Computed values

We ran r²SCAN on substitutional C on the O site neighboring interstitial H in monoclinic hafnium oxide (space group P21/c) (O site surrounded by 4 Hf atoms averaging 2.20 Å away, m_tot(q = 0) = 1 μB, m_tot(q = -1) = 0 μB, q = 0 not in its ground-state configuration) (remark: one charge is never the lowest (negative U); the host also self-traps holes; such values missed their lab check) and found that its FWHM at 0 K of the luminescence from hole capture by a centre of charge -1 is 0.49 eV.
We ran HSE on interstitial Fe in 4H-silicon carbide (total spin moment of 2 μB in the 0 charge state and 1 μB in the -1 charge state) (remark: such values missed their lab check) and found that its FWHM at 0 K of the luminescence from hole capture by a centre of charge -1 is 0.34 eV.
When a substitutional S impurity neighboring a substitutional Sn impurity in diamond cubic silicon (total spin moment of 1 μB in the +1 charge state and 0 μB in the 0 charge state) is calculated with HISS (remark: such values missed their lab check), the emission FWHM at 0 K for electron capture in charge state +1 is 0.05 eV and the FWHM at 0 K of the luminescence from hole capture by a centre of charge 0 is 0.06 eV.
When substitutional Nb on the Si site in β-silicon nitride (space group P63/m) (total spin moment of 0 μB in the +1 charge state and 1 μB in the 0 charge state) is calculated with r²SCAN (remark: such values missed their lab check), the emission FWHM at 0 K for electron capture in charge state +1 is 0.52 eV and the FWHM at 0 K of the luminescence from hole capture by a centre of charge 0 is 0.53 eV.
We ran DD-r2SCAN on As on O's site in alpha-quartz SiO2 (space group P3221) (net spin 0 μB at charge +1 and 1 μB at charge 0) (remark: the spin is unsure; a lower electronic state was found; a lower state was found; such values missed their lab check) and found that its emission FWHM at 0 K for electron capture in charge state +1 is 0.59 eV and its FWHM at 0 K of the luminescence from hole capture by a centre of charge 0 is 0.56 eV.
When substitutional Si on the N site in wurtzite gallium nitride (space group P63mc) (total spin moment of 1 μB in the +2 charge state and 2 μB in the +1 charge state, with a metastable structure in the +1 charge state) is calculated with HSE (remark: it has rearranged away from the named sites; one charge is never the lowest (negative U); the same atoms are lower as another defect; such values missed their lab check), the FWHM at 0 K of the luminescence from hole capture by a centre of charge +1 is 0.35 eV.